crystal  symmetry  system  method  remark  result  lab value
tetragonal GePb3Se4  P4/mmm  using the Pb3SnSe4 cell parameters  PET-OMat-S (machine-learned potential)  -  lowest Γ-point phonon frequency excluding acoustic modes (imaginary reported as negative) -124.2 cm^-1  -
GeSi11  P3m1  -  DFT (PBEsol)  -  lowest Γ-point phonon frequency excluding acoustic modes (imaginary reported as negative) 58.69 cm^-1; isotropic average of the lattice thermal conductivity tensor at 300 K 56.38 W/(m·K); κ_lat ⊥ c at 300 K 69.60 W/(m·K); average lattice thermal conductivity of the isotopically pure crystal at 300 K 60.72 W/(m·K)  -
tetragonal BaIn2Sb  P4mm  -  HISS  -  computed bandgap energy 0.00 eV  -
monoclinic AlLaSSe  Pm  (001) plane strained biaxially by -0.8%  rSCAN  -  cell volume per atom 23.6 Å^3/atom  -
trigonal MoSSe3Ti  P3m1  -  HSE06+D3(BJ)  without LO-TO splitting  highest-frequency Γ mode without LO–TO splitting 424 cm^-1  -
Ti2Rh2SbAs  P-4m2  -  r2SCAN meta-GGA  -  lowest Γ-point phonon frequency excluding acoustic modes (imaginary reported as negative) 116.5 cm^-1  -
Tl3AsSe3  R3m  at 1 GPa  GLLB-SC  -  computed bandgap energy 1.51 eV  Tl3AsSe3 (R3m) at ambient pressure: band gap 1.3 eV
tetragonal Co2RuW  P4/mmm  -  r2SCAN meta-GGA  -  stiffness matrix element C13 206.2 GPa; stiffness matrix element C33 485.0 GPa; stiffness matrix element C44 222.8 GPa; ν (Hill average) 0.262; isotropic aggregate VP 6.339 km s⁻¹; aggregate shear-wave velocity VS 3.600 km s⁻¹  -